ωB97M-V/SMD//B3LYP-D4 predicts that the aqueous cleavage of the Si-O bond of Si(OSiH3)(OH)2-OSiH3 (a cluster model of SiO2) by OH⁻ (3 further explicit waters, etchant at 1 mol/L, associative path) (remark: this method missed its lab check) has a Gibbs free energy of the reactant complex relative to the separated reactants at 25 °C of -15.1 kJ mol⁻¹, a ΔG at 25 °C from the separated reactants to the first transition state (Si–O bond formation with hydrogen transfer) of 38.5 kJ mol⁻¹, a ΔGIM relative to the sum of the isolated reactants (adduct intermediate, T = 25 °C) of -1.1 kJ mol⁻¹, a ΔG(isolated reactants → transition state 2) for cleavage of the Si–O bond at 25 °C of 24.9 kJ mol⁻¹ and a product-complex free energy at 25 °C, referenced to the free reactants of -14.8 kJ mol⁻¹.
LC-ωPBE-D3(BJ)/SMD//B3LYP-D4 predicts that the aqueous cleavage of the Al-O bond of Al(OH)2(H2O)-OSi(OH)3 (a cluster model of a silicate of Al) by HF with H3O⁺ (3 further explicit waters, etchant at 1 mol/L, its parts already together, a path on which the metal first binds the new group) (remark: this method missed its lab check; includes the metal's uptake of water; the metal may hold too few waters; forms with a further bridge, which can be much lower, were left out) has a Gibbs free energy of the reactant complex relative to the separated reactants at 25 °C of -38.1 kJ mol⁻¹, a ΔG at 25 °C from the separated reactants to the first transition state (Al–F bond formation with hydrogen transfer) of -6.8 kJ mol⁻¹, a Gibbs free energy of the first intermediate (bond intact, new non-water ligand on the metal) relative to the separated reactants at 25 °C of -92.6 kJ mol⁻¹, a ΔG(TS2, 2 H transfers) vs. separated reactants at 25 °C of -55.2 kJ mol⁻¹, a Gibbs free energy of the second intermediate (bond intact, new non-water ligand on the metal) relative to the separated reactants at 25 °C of -61.2 kJ mol⁻¹ and a relative Gibbs energy of TS3 (Al-O scission, 25 °C, separated reactants = 0) of -16.6 kJ mol⁻¹.
PBE0-D3(BJ)/SMD//B3LYP-D4 predicts that Y–O bond cleavage in YCl2(H2O)-OY(OH)2(H2O) (a cluster model of Y2O3) by HF2⁻ in aqueous solution (3 additional explicit water molecules, 1 M etchant, pathway in which the metal first binds the incoming group) (remark: this method missed its lab check; includes the metal's uptake of water; the metal may hold too few waters; forms with a further bridge, which can be much lower, were left out) has a Gibbs free energy of the reactant complex relative to the separated reactants at 25 °C of -89.0 kJ mol⁻¹, a G(TS1) − G(separated reactants) for Y–F formation at 25 °C of -69.6 kJ mol⁻¹, a Gibbs free energy of the first intermediate (bond intact, new non-water ligand on the metal) relative to the separated reactants at 25 °C of -116.1 kJ mol⁻¹, a G(TS2) − ΣG(isolated reactants) for the Y–F bond-forming step at 25 °C of -83.1 kJ mol⁻¹, a Gibbs free energy of the second intermediate (bond intact, new non-water ligand on the metal) relative to the separated reactants at 25 °C of -140.0 kJ mol⁻¹ and a TS3 Gibbs energy vs. free reactants (2 H transfers, 25 °C) of -114.1 kJ mol⁻¹.
ωB97M-V/SMD//B3LYP-D4 predicts that the aqueous cleavage of the Al-N bond of Al(OH)2(H2O)-NHAl(OH)2(H2O) (a cluster model of AlN) by H2O2 (keeping its O-O bond) (3 further explicit waters, etchant at 1 mol/L, a path on which the metal first binds the new group) (remark: this method missed its lab check; includes the metal's uptake of water; the metal may hold too few waters; forms with a further bridge, which can be much lower, were left out) has a Gibbs free energy of the reactant complex relative to the separated reactants at 25 °C of -1.1 kJ mol⁻¹, a G(TS1) − G(separated reactants) for Al–O formation at 25 °C of 16.4 kJ mol⁻¹, a Gibbs free energy of the first intermediate (bond intact, new non-water ligand on the metal) relative to the separated reactants at 25 °C of 7.4 kJ mol⁻¹, a ΔG(TS2, 2 H transfers) vs. separated reactants at 25 °C of 16.2 kJ mol⁻¹, a Gibbs free energy of the second intermediate (bond intact, new non-water ligand on the metal) relative to the separated reactants at 25 °C of 8.6 kJ mol⁻¹ and a ΔG‡ for Al-N cleavage with H transfer via TS3 measured from the separated reactants at 25 °C of 54.6 kJ mol⁻¹.
LC-ωPBE-D3(BJ)/SMD//B3LYP-D4 gives Si–O bond cleavage in SiH3–OSiH3 (HSQ cluster model) by H3PO4 in aqueous solution (microsolvated by 3 additional H2O, c(etchant) = 1 mol/L, direct path without an adduct) (remark: this method missed its lab check) a Gibbs free energy of the reactant complex relative to the separated reactants at 25 °C of 31.8 kJ mol⁻¹, a transition-state free energy relative to infinitely separated reactants at 25 °C (new Si–O bond forms as old Si–O bond breaks, with 3 H transfers) of 59.1 kJ mol⁻¹ and a product-complex free energy at 25 °C, referenced to the free reactants of 24.2 kJ mol⁻¹.
LC-ωPBE-D3(BJ)/SMD//B3LYP-D4 gives the breaking of the In–O bond in the [In(OH)3-OSi(OH)3]⁻ cluster model of indium silicate by aqueous HF2⁻ (3 additional explicit water molecules, 1 M etchant, pathway in which the metal first binds the incoming group) (remark: this method missed its lab check; continuum solvation is poor at so high a charge; includes the metal's uptake of water; the metal may hold too few waters; forms with a further bridge, which can be much lower, were left out) a Gibbs free energy of the reactant complex relative to the separated reactants at 25 °C of -0.1 kJ mol⁻¹, a G(TS1) − G(separated reactants) for In–F formation at 25 °C of 13.9 kJ mol⁻¹, a Gibbs free energy of the first intermediate (bond intact, new non-water ligand on the metal) relative to the separated reactants at 25 °C of -12.4 kJ mol⁻¹, a G(TS2) − ΣG(isolated reactants) for the In–F bond-forming step at 25 °C of -4.6 kJ mol⁻¹, a Gibbs free energy of the second intermediate (bond intact, new non-water ligand on the metal) relative to the separated reactants at 25 °C of -16.2 kJ mol⁻¹ and a TS3 Gibbs energy vs. free reactants (2 H transfers, 25 °C) of 1.6 kJ mol⁻¹.
DLPNO-CCSD(T)/CBS//B3LYP-D4 plus ωB97M-V/SMD solvation gives the aqueous cleavage of the Si-O bond of Si(OH)2F-OSiH3 (a cluster model of SiO2) by water (helped by HF) (3 further explicit waters, etchant at 1 mol/L, associative path) (remark: this method missed its lab check) a Gibbs free energy of the reactant complex relative to the separated reactants at 25 °C of 22.3 kJ mol⁻¹, a ΔG at 25 °C from the separated reactants to the first transition state (Si–O bond formation with hydrogen transfer) of 76.5 kJ mol⁻¹, a Gibbs energy change from the separated reactants to the first intermediate (adduct) at 25 °C of 72.9 kJ mol⁻¹, a Gibbs free energy of the second intermediate (adduct) relative to the separated reactants at 25 °C of 67.2 kJ mol⁻¹, a relative Gibbs energy of TS3 (Si-O scission, 25 °C, separated reactants = 0) of 67.7 kJ mol⁻¹ and a product-complex free energy at 25 °C, referenced to the free reactants of 39.5 kJ mol⁻¹.
LC-ωPBE-D3(BJ)/SMD//B3LYP-D4 predicts that Si–N bond cleavage by aqueous OH⁻ in the silicon nitride cluster model Si(NH2)2(OH)-NH2 (with 3 extra explicit water molecules and 1 M etchant, via an associative route) (remark: this method missed its lab check) has a Gibbs free energy of the reactant complex relative to the separated reactants at 25 °C of 11.0 kJ mol⁻¹, a ΔG at 25 °C from the separated reactants to the first transition state (Si–O bond formation with hydrogen transfer) of 71.2 kJ mol⁻¹, a Gibbs energy change from the separated reactants to the first intermediate (adduct) at 25 °C of 37.2 kJ mol⁻¹, a TS2 free energy referenced to the free reactants (H-transfer step, T = 25 °C) of 43.9 kJ mol⁻¹, a Gibbs free energy of the second intermediate (adduct) relative to the separated reactants at 25 °C of 21.3 kJ mol⁻¹ and a relative Gibbs energy of TS3 (Si-N scission, 25 °C, separated reactants = 0) of 25.0 kJ mol⁻¹.
ωB97M-V/SMD//B3LYP-D4 predicts that the aqueous cleavage of the Si-O bond of Si(CH3)3-OSiH3 (a cluster model of a low-k organosilicate) by NH2OH (by its O) (with 3 extra explicit water molecules and 1 M etchant, via an associative route) (remark: this method missed its lab check) has a Gibbs free energy of the reactant complex relative to the separated reactants at 25 °C of 29.4 kJ mol⁻¹, a G(TS1) − G(separated reactants) for Si–O formation at 25 °C of 88.8 kJ mol⁻¹, a ΔGIM relative to the sum of the isolated reactants (adduct intermediate, T = 25 °C) of 83.2 kJ mol⁻¹, a ΔG(isolated reactants → transition state 2) for cleavage of the Si–O bond at 25 °C of 109.8 kJ mol⁻¹ and a product-complex free energy at 25 °C, referenced to the free reactants of 46.0 kJ mol⁻¹.
r²SCAN-D4/SMD//B3LYP-D4 gives H3PO4-assisted hydrolysis of the Si–N bond of Si(OH)-NH at a corner of the Si4(NH)6 cage (silicon nitride cluster model, other corners H-terminated) in aqueous solution (with 3 extra explicit water molecules and 1 M etchant, via an associative route) (remark: this method missed its lab check) a Gibbs free energy of the reactant complex relative to the separated reactants at 25 °C of -21.8 kJ mol⁻¹, a G(TS1) − G(separated reactants) for Si–O formation at 25 °C of 8.6 kJ mol⁻¹, a Gibbs energy change from the separated reactants to the first intermediate (adduct) at 25 °C of -38.3 kJ mol⁻¹, a TS2 free energy referenced to the free reactants (H-transfer step, T = 25 °C) of -19.0 kJ mol⁻¹, a Gibbs free energy of the second intermediate (adduct) relative to the separated reactants at 25 °C of -45.1 kJ mol⁻¹ and a G_rel of the 3rd TS (Si-O bond-forming step, T = 25 °C, zero at separated reactants) of 7.6 kJ mol⁻¹.
DLPNO-CCSD(T)/CBS//B3LYP-D4 plus ωB97M-V/SMD solvation predicts that the aqueous cleavage of the Si-H bond of Si(OSiH3)(SiH3)(OH)-H (a cluster model of silicon with oxygen) by water (associative route in pure H₂O, 3 explicit waters in addition to the reactants) (remark: this method missed its lab check) has a Gibbs free energy of the reactant complex relative to the separated reactants at 25 °C of 19.1 kJ mol⁻¹, a ΔG‡(TS1) relative to separated reactants (Si–O formation + 2 H transfers, 25 °C) of 99.8 kJ mol⁻¹, a ΔGIM relative to the sum of the isolated reactants (adduct intermediate, T = 25 °C) of 92.8 kJ mol⁻¹, a ΔG(TS2, Si–H cleavage + H transfer) vs. separated reactants at 25 °C of 103.4 kJ mol⁻¹ and a product-complex free energy at 25 °C, referenced to the free reactants of -71.6 kJ mol⁻¹.
LC-ωPBE-D3(BJ)/SMD//B3LYP-D4 gives Sn–O bond scission in Sn(OH)3-OSn(OH)3, a molecular model of SnO2, via acidic hydrolysis with H3O⁺ in water (1 M etchant, +6 explicit H2O, hydrolytic cleavage) (remark: this method missed its lab check; includes the metal's uptake of water; the metal may hold too few waters; forms with a further bridge, which can be much lower, were left out) a Gibbs free energy of the reactant complex relative to the separated reactants at 25 °C of -90.4 kJ mol⁻¹, a ΔG‡ (Sn–O cleavage, 25 °C, vs. separated reactants) of -47.4 kJ mol⁻¹ and a product-complex free energy at 25 °C, referenced to the free reactants of -48.8 kJ mol⁻¹.